DFT results

trigonal ordered LiBa₀.₅Sr₀.₅Sb(112̄0) surface (P3̄m1), 4.8 Å film
functional: r²SCAN
electron affinity (EA): 2.1 eV

orthorhombic ordered PbS₀.₄Se₀.₂Te₀.₄(010) surface (Imm2), 9.3 Å film
functional: LDA
electron affinity (EA): 4.1 eV

hexagonal VCsCl₃(112̄0) surface (P6₃/mmc), 7.2 Å film
functional: r²SCAN+rVV10
remark: not the ground state
electron affinity (EA): 1.9 eV

monoclinic GaBi₃O₆(001) surface (P2₁/c), 12.2 Å film
functional: PBEsol
remark: doubtful: the cells may differ in a second way, such as a distortion that only some of them made, so their differences needn't come from the stated change
electron affinity (EA): 2.7 eV

K2CaBr4, (100) film, about 12 Å thick (on the ordered crystal's own axes)
functional: HSE06
electron affinity (EA): 1.5 eV

trigonal ordered Si₀.₅Sn₀.₅(101̄0) surface (P3̄m1), 7.3 Å film, hydrogen-capped
functional: r²SCAN
electron affinity (EA): 3.6 eV

orthorhombic MgB₂C₂(001) surface (Pnnm), 9.7 Å film
functional: PBEsol+D3(BJ)
electron affinity (EA): 3.7 eV

tetragonal ordered Mg₀.₄Zn₀.₆Se(100) surface (I4̄m2), 4.1 Å film
functional: HISS
electron affinity (EA): 3.0 eV

orthorhombic Zn₃SSeTe(100) surface (Imm2), 8.1 Å film
functional: HSE06@PBE
electron affinity (EA): 3.4 eV

tetragonal ordered NaIn₀.₅Ga₀.₅Se₂(100) surface (I4̄), 16.8 Å film
functional: optB88-vdW
electron affinity (EA): 4.3 eV

monoclinic ordered PbSnSe₀.₅Te₁.₅(100) surface (C2/m), 14.5 Å film
functional: HSE06
electron affinity (EA): 4.0 eV

BaCuCrTe3 (P21/m), (010) surface, 6.3 Å film
functional: HSE06
remark: doubtful: the k-points may have missed a band edge, or a crossing of bands
electron affinity (EA): 3.8 eV

trigonal RbGeVCl₆(112̄0) surface (P312), 13.0 Å film
functional: LDA
electron affinity (EA): 4.9 eV

monoclinic HgAg₂SiSeTe₃(010) surface (Cm), 8.8 Å film
functional: HISS
electron affinity (EA): 3.9 eV

trigonal LiCsTeCl₆(112̄0) surface (P312), 6.6 Å film
functional: HSE03
electron affinity (EA): 4.7 eV

hexagonal NaBC(112̄0) surface (P6₃/mmc), 4.2 Å film
functional: optB88-vdW
electron affinity (EA): 2.4 eV

trigonal BiKS₂(101̄0) surface (P3̄m1), 7.0 Å film
functional: MS1
electron affinity (EA): 3.3 eV

monoclinic ReTl₂Cl₂Br₄(110) surface (C2/m), 23.0 Å film
functional: r²SCAN+rVV10
remark: not the ground state
electron affinity (EA): 4.8 eV

Al4PAs2Sb (I-42m), (100) surface, 8.6 Å film
functional: HSE06
electron affinity (EA): 4.6 eV

monoclinic AsSe₂ (C2/m), sheet, 5 layers
functional: LDA
electron affinity (EA): 4.5 eV

cubic Rb₂SiF₆(110) surface (Fm3̄m), 11.9 Å film
functional: PBEsol
electron affinity (EA): 1.4 eV

trigonal RhNaRb₂Br₆(112̄0) surface (P3̄m1), 11.0 Å film
functional: PBEsol
electron affinity (EA): 4.4 eV

orthorhombic SnAg₂Te₃(100) surface (Cmc2₁), 20.2 Å film
functional: HISS
electron affinity (EA): 4.3 eV

rhombohedral SnPS₃ (R3̄), sheet, 1 layer
functional: HSEsol
electron affinity (EA): 4.0 eV

rhombohedral ordered In₀.₅Ga₀.₅S₀.₅Te₀.₅ (R3m), sheet, 1 layer
functional: r²SCAN+D3(BJ)-ATM+SOC
remark: doubtful
electron affinity (EA): 4.2 eV

NaLiZnSe2 (C2/m), (110) surface, 15.2 Å film
functional: HISS
electron affinity (EA): 2.9 eV

tetragonal VFr₂OF₅(100) surface (I4mm), 9.5 Å film
functional: PBEsol
remark: doubtful: the cell isn't fully relaxed
electron affinity (EA): 4.7 eV

InScS₃, La on the Sc site in a sheet, 1 in 4
functional: HSE06
remark: doubtful
electron affinity (EA): 4.0 eV

ordered Mg₂Si₀.₂₅Sn₀.₇₅, (111) film, about 12 Å thick
functional: LDA
electron affinity (EA): 3.4 eV

orthorhombic HgIn₄Se₃(010) surface (Pmn2₁), 8.0 Å film
functional: HSE06
electron affinity (EA): 3.4 eV

monoclinic BiSb₂GaSe₆ (Cm), sheet, 2 layers
functional: BEEF-vdW
remark: doubtful
electron affinity (EA): 5.2 eV

cubic VKCl₆(110) surface (F4̄3m), 17.0 Å film
functional: PBEsol
electron affinity (EA): 6.4 eV